First-principles data

| Formula | Symmetry | Theory | Rigidity modulus [GPa] | Young's modulus (Y) [GPa] |
|---|---|---|---|---|
| FeCo3Al2 | P-3m1 | r2SCAN+rVV10 | 120 | 300 |
| Ag3Sb | Pmmn | r²SCAN | 19 | 54 |
| In3AlN4 | Cm | r2SCAN+rVV10 | 67 | 176 |
| Li2NiMn(PO4)2 | P21/m | r2SCAN+U | 55 | 140 |
| GdV6Sn6 | P6/mmm | r²SCAN | 77 | 180 |
| 2H-CuAlO2 | - | r²SCAN | 89 | 230 |
| ZrNbSb | Pnma | r²SCAN | 68 | 176 |
| Sr2Nb2O7 | P-1 | r²SCAN | 33 | 87 |
| BaCdBi2 | I4/mmm | r2SCAN+rVV10 | 24 | 58 |
| Co6Al5Si | Cmmm | r²SCAN | 129 | 316 |
| Ti3SnN | Cmcm | r²SCAN | 70 | 182 |
| YWN2 | P-1 | r²SCAN | 153 | 382 |
| HfGeTe3 | Pnma | r2SCAN+D4 | 13 | 32 |
| BiMnVO5 | P-1 | r2SCAN+U | 30 | 76 |
| Y2AuSn | Amm2 | r2SCAN+rVV10 | 43 | 110 |
| MgP4 | P21/c | r2SCAN+rVV10 | 42 | 105 |